Simulation summary

At the r2SCAN level, Ag4 Ca2 Ge3 Sc1 in P-4m2 (using the Ca₂ScPd₄Ge₃ cell parameters) shows a C33 of 163.1 GPa, a C44 of 13.82 GPa, an isotropic Poisson ratio (VRH) of 0.401, a polycrystalline P-wave velocity of 4.565 km/s, a transverse acoustic velocity vT in polycrystalline form of 1.853 km/s and a ΘD (elastic) of 232.8 K. According to GAM, Cs2 F5 In1 in P4/mmm has a C33 of 78.06 GPa, a C44 of 7.43 GPa, an isotropic Poisson ratio (VRH) of 0.286, a polycrystalline P-wave velocity of 2.802 km/s, a transverse acoustic velocity vT in polycrystalline form of 1.533 km/s and a ΘD (elastic) of 174.2 K. According to r2SCAN, Tl2MgCl2I2 in I4/mmm (at 1.5 GPa) has a C33 of 54.40 GPa, a C44 of 7.38 GPa, an isotropic Poisson ratio (VRH) of 0.316, a polycrystalline P-wave velocity of 2.903 km/s, a transverse acoustic velocity vT in polycrystalline form of 1.506 km/s and a ΘD (elastic) of 161.2 K. According to HSE06, Mo3 Nb3 Ni2 in P4mm has a C33 of 300.5 GPa, a C44 of 80.99 GPa, an isotropic Poisson ratio (VRH) of 0.351, a polycrystalline P-wave velocity of 5.777 km/s, a transverse acoustic velocity vT in polycrystalline form of 2.769 km/s and a ΘD (elastic) of 374.8 K. At the r2SCAN level, VCr7 in P4/mmm shows a C33 of 520.8 GPa, a C44 of 100.1 GPa, an isotropic Poisson ratio (VRH) of 0.293, a polycrystalline P-wave velocity of 7.679 km/s, a transverse acoustic velocity vT in polycrystalline form of 4.153 km/s and a ΘD (elastic) of 611.2 K. At the r2SCAN level, K2NiH4 in I4/mmm shows a C33 of 35.96 GPa, a C44 of 8.41 GPa, an isotropic Poisson ratio (VRH) of 0.283, a polycrystalline P-wave velocity of 3.902 km/s, a transverse acoustic velocity vT in polycrystalline form of 2.146 km/s and a ΘD (elastic) of 276.1 K. According to HSE06, Ba3 Ca1 Se4 in P4/mmm has a C33 of 90.39 GPa, a C44 of 18.02 GPa, an isotropic Poisson ratio (VRH) of 0.251, a polycrystalline P-wave velocity of 3.936 km/s, a transverse acoustic velocity vT in polycrystalline form of 2.271 km/s and a ΘD (elastic) of 231.2 K. At the r2SCAN level, Al1 Cd2 Li1 Te4 in I-42m shows a C33 of 46.17 GPa, a C44 of 20.99 GPa, an isotropic Poisson ratio (VRH) of 0.318, a polycrystalline P-wave velocity of 3.326 km/s, a transverse acoustic velocity vT in polycrystalline form of 1.719 km/s and a ΘD (elastic) of 179.4 K. According to PBEsol, zinc zirconate (ZnZrO₃) in R3c has a C33 of 229.1 GPa, a C44 of 68.66 GPa, an isotropic Poisson ratio (VRH) of 0.325, a polycrystalline P-wave velocity of 6.734 km/s, a transverse acoustic velocity vT in polycrystalline form of 3.430 km/s and a ΘD (elastic) of 505.4 K. According to r²SCAN+D3(BJ), 2H-niobium disulfide in P6₃/mmc (starting from the 2H polytype with trigonal prismatic coordination) has a C33 of 51.95 GPa, a C44 of 6.92 GPa, an E − E(P63/mmc) of -2.36 meV/atom and an isotropic Poisson ratio (VRH) of 0.298. According to HSE06, Al4 Ir1 Pt3 Sr2 in P-4m2 has a C33 of 146.9 GPa, a C44 of 47.74 GPa, an isotropic Poisson ratio (VRH) of 0.324, a polycrystalline P-wave velocity of 4.279 km/s, a transverse acoustic velocity vT in polycrystalline form of 2.182 km/s and a ΘD (elastic) of 271.2 K. According to r2SCAN, As3 Be4 Rb1 in P4/mmm has a C33 of 77.06 GPa, a C44 of 28.90 GPa, an isotropic Poisson ratio (VRH) of 0.212, a polycrystalline P-wave velocity of 4.939 km/s, a transverse acoustic velocity vT in polycrystalline form of 2.987 km/s and a ΘD (elastic) of 374.4 K. According to r²SCAN+rVV10, tungsten tetrafluoride (WF₄) in I4/mmm has a C33 of 59.16 GPa, a C44 of 21.49 GPa and an isotropic Poisson ratio (VRH) of 0.222. At the r2SCAN level, C3 Si1 Ti1 W1 in P3m1 shows a C33 of 406.6 GPa, a C44 of 16.45 GPa and an isotropic Poisson ratio (VRH) of 0.382. At the r2SCAN level, Ag2 Ba1 Mg1 Nb2 O8 in P-3 shows a C33 of 134.3 GPa, a C44 of 30.34 GPa, an isotropic Poisson ratio (VRH) of 0.337, a polycrystalline P-wave velocity of 4.869 km/s, a transverse acoustic velocity vT in polycrystalline form of 2.416 km/s and a ΘD (elastic) of 330.2 K. At the r2SCAN level, Mg5 Rh1 Zn1 in P4/mmm shows a C33 of 71.27 GPa, a C44 of 35.38 GPa, an isotropic Poisson ratio (VRH) of 0.288, a polycrystalline P-wave velocity of 5.150 km/s, a transverse acoustic velocity vT in polycrystalline form of 2.809 km/s and a ΘD (elastic) of 346.4 K. At the HSE06 level, Ge2 Ru1 V5 in P-4m2 shows a C33 of 472.6 GPa, a C44 of 103.9 GPa, an isotropic Poisson ratio (VRH) of 0.274, a polycrystalline P-wave velocity of 6.994 km/s, a transverse acoustic velocity vT in polycrystalline form of 3.901 km/s and a ΘD (elastic) of 550.2 K. At the PBEsol level, Cu2 La2 S5 in P4₂/m shows a C33 of 140.6 GPa, a C44 of 17.85 GPa, an isotropic Poisson ratio (VRH) of 0.357, a polycrystalline P-wave velocity of 4.646 km/s, a transverse acoustic velocity vT in polycrystalline form of 2.192 km/s and a ΘD (elastic) of 265.0 K. At the PBEsol level, ZnGa2GeO6 in R3 (on the lattice of ZnIn2GeO6) shows a C33 of 31.94 GPa, a C44 of 19.85 GPa, an isotropic Poisson ratio (VRH) of 0.040, a polycrystalline P-wave velocity of 3.623 km/s, a transverse acoustic velocity vT in polycrystalline form of 2.508 km/s and a ΘD (elastic) of 362.6 K. At the PBEsol level, lithium hexafluoroplumbate (Li₂PbF₆) in P-31m shows a C33 of 100.6 GPa, a C44 of 45.31 GPa, an isotropic Poisson ratio (VRH) of 0.262, a polycrystalline P-wave velocity of 4.362 km/s, a transverse acoustic velocity vT in polycrystalline form of 2.479 km/s and a ΘD (elastic) of 364.8 K. At the PBEsol level, Bi1 Hf2 K1 O6 in R3 shows a C33 of 184.0 GPa, a C44 of 77.56 GPa, a transverse acoustic velocity vT in polycrystalline form of 2.981 km/s and a ΘD (elastic) of 411.2 K. At the PBEsol level, NaHg2GaS4 in I-42m (on the lattice of AgHg2GaS4) shows a C33 of 72.97 GPa, a C44 of 14.74 GPa and an isotropic Poisson ratio (VRH) of 0.435. According to PBEsol, Ge1 Ni3 Pt3 Si5 in P4mm has a C33 of 383.2 GPa, a C44 of 85.43 GPa and an isotropic Poisson ratio (VRH) of 0.346. According to r2SCAN, H6 Rh1 Y1 in R-3m has a C33 of 135.6 GPa, a C44 of 37.71 GPa, an isotropic Poisson ratio (VRH) of 0.254, a polycrystalline P-wave velocity of 5.410 km/s, a transverse acoustic velocity vT in polycrystalline form of 3.109 km/s and a ΘD (elastic) of 509.7 K. At the r²SCAN+D3(BJ) level, Br1 Ca2 Cr1 O3 in P4/nmm (remark: not the ground state) shows a C33 of 47.16 GPa, a C44 of 30.60 GPa, a highest spin moment of any atom of 2.414 μB and an isotropic Poisson ratio (VRH) of 0.205. According to PBEsol, Pd1 Rh4 Si2 in R-3m has a C33 of 227.8 GPa, a C44 of 93.68 GPa, an isotropic Poisson ratio (VRH) of 0.402, a polycrystalline P-wave velocity of 5.379 km/s, a transverse acoustic velocity vT in polycrystalline form of 2.177 km/s and a ΘD (elastic) of 305.4 K. At the PBEsol level, Cd2 In1 Rh3 in P4/mmm shows a C33 of 210.0 GPa, a C44 of 103.0 GPa, an isotropic Poisson ratio (VRH) of 0.323, a polycrystalline P-wave velocity of 4.773 km/s, a transverse acoustic velocity vT in polycrystalline form of 2.439 km/s and a ΘD (elastic) of 322.9 K. At the BEEF-vdW level, Al3 Cu2 Rh1 in P-3m1 shows a C33 of 276.9 GPa, a C44 of 49.83 GPa, an isotropic Poisson ratio (VRH) of 0.315, a polycrystalline P-wave velocity of 5.856 km/s, a transverse acoustic velocity vT in polycrystalline form of 3.046 km/s and a ΘD (elastic) of 425.9 K. According to LDA, H₄NI phase III has a C33 of 23.67 GPa, a C44 of 8.33 GPa and an isotropic Poisson ratio (VRH) of 0.246. According to r²SCAN+D3(BJ), H2 O6 P2 Zr1 in P-3m1 has a C33 of 24.04 GPa, a C44 of 14.20 GPa and an isotropic Poisson ratio (VRH) of 0.241. According to HSE06, Ba1 Mg1 Pb1 in P4/nmm has a C33 of 45.07 GPa, a C44 of 18.53 GPa, an isotropic Poisson ratio (VRH) of 0.215, a polycrystalline P-wave velocity of 3.109 km/s, a transverse acoustic velocity vT in polycrystalline form of 1.874 km/s and a ΘD (elastic) of 190.0 K. At the r2SCAN level, SnSi7 in P-4m2 (on the lattice of GeSi7) shows a C33 of 173.3 GPa, a C44 of 73.93 GPa, an isotropic Poisson ratio (VRH) of 0.269, a polycrystalline P-wave velocity of 7.799 km/s, a transverse acoustic velocity vT in polycrystalline form of 4.383 km/s and a ΘD (elastic) of 531.4 K.